First-principles data

1. HfO2 (amorphous, 6.7 surface OH per nm²), surface O atom (bonded to 2 Hf, and to Zr of the adsorbate; 1.4 Å below the adsorbate-free surface's top heavy atom) beside the adsorbed product of the step O-H* + Zr(NMe2)4 → O-Zr(NMe2)3* + HNMe2, coverage = 0.84/nm2: HSE06 ΔSCF on r2SCAN+rVV10 geometries (remark: its lab check passed, but had no case like this; one small patch, and a learned potential made the glass; the product may have lower forms) O 1s core ionization energy (relative to the vacuum level of the surface with no adsorbate, calibrated using one experimental peak) 534.42 eV, O 1s binding energy shift relative to the substrate peak 0.07 eV
2. Ga2O3 in the amorphous phase, Ga atom (with a share of the trapped electrons; neighbours O at 1.88, 1.92 and 1.93 Å; nearest metal Ga at 2.78 Å; 1.42 Å from the defect) at an O vacancy (charge 0; the missing O was bonded to 3 Ga; nearest metals Ga at 1.4 Å, Ga at 1.7 Å, Ga at 2.5 Å, Ga at 3.3 Å and Ga at 3.4 Å): LAK on r2SCAN geometries (remark: such values missed their lab check; a learned potential made the glass) C_Q (e²qQ/h) of ⁷¹Ga -24.2 MHz, electric field gradient asymmetry parameter 0.20